Calculated properties

When Rh4NiPtAl6 (I4/mmm, No. 139) is calculated with TPSS, the density of electronic states g(E) within roughly 0.4 eV on either side of the Fermi level is 0.425 states/eV per atom.
When Sr2Ca2Ru4SiGe3 (I4mm) (+0.8% biaxial strain in the (001) plane) is calculated with PBEsol, the mean atomic volume is 21.4 A^3/atom.
When InSbGeTe4 (R3m, No. 160) is calculated with rVV10, the mean atomic volume is 31.8 A^3/atom.
When Sc2ZrPdPt2 (C2/c, No. 15) is calculated with r2SCAN, the mean atomic volume is 18.7 A^3/atom.
When PbSiS2Se2 (C2) is calculated with PET-OMAD-S (machine-learned potential), the ΔE_f is -0.27 eV atom⁻¹.
We ran r2SCAN on ScCu2GaO4 (P-3m1, No. 164) (at p = 4 GPa) and found that its unit-cell parameter a is 3.065 angstrom, its cell length c is 11.41 angstrom, its density is 5.469 g/cc, its mean nearest-neighbour (NN) spacing is 1.882 angstrom, its shortest O–neighbor distance in the first coordination shell is 1.822 angstrom and its longest O bond length in the first coordination shell is 2.017 angstrom.
We ran PBEsol on NbCoNiSi2 (I-4m2, No. 119) and found that its density of electronic states g(E) within roughly 0.2 eV on either side of the Fermi level is 0.689 states/eV per atom, its spin polarization near E_F is 11.23 %, its Hill shear modulus is 100.3 GPa, its Hill Young's modulus E_H is 260.4 GPa, its elastic constant C11 is 310.5 GPa and its elastic constant C12 is 165.3 GPa.
When HgTiO3 (R-3, No. 148) is calculated with MACE-MPA-0 (machine-learned potential), the max. Γ phonon freq. (computed cell) is 624.9 cm⁻¹.
We ran MACE-MPA-0 (machine-learned potential) on Ag2CaSrCl6 (R3, No. 146) and found that its Hill shear modulus is 6.80 GPa, its Hill Young's modulus E_H is 19.01 GPa, its elastic constant C11 is 42.58 GPa, its elastic constant C12 is 26.31 GPa, its elastic constant C13 is 25.73 GPa and its elastic constant C33 is 38.68 GPa.
We ran HSE06 on Mo2Cr3Fe (R-3m, No. 166) (+3% strain along [11-20], no Poisson relaxation) and found that its frequency of the lowest Γ-point optical mode (negative values denote imaginary frequencies) is 72.69 cm⁻¹.
When Ti2TaMoNb2C6 (C2) (-1.5% biaxial strain in the (001) plane) is calculated with r2SCAN, the density of electronic states g(E) within roughly 0.4 eV on either side of the Fermi level is 0.317 states/eV per atom, the E(ε) − E(0) is 9.825 meV/atom and the average in-plane stress (tensile positive) is -10.03 GPa.
We ran PBEsol on Mg2Hg2Te3Se (Cm) and found that its mean atomic volume is 32.0 A^3/atom.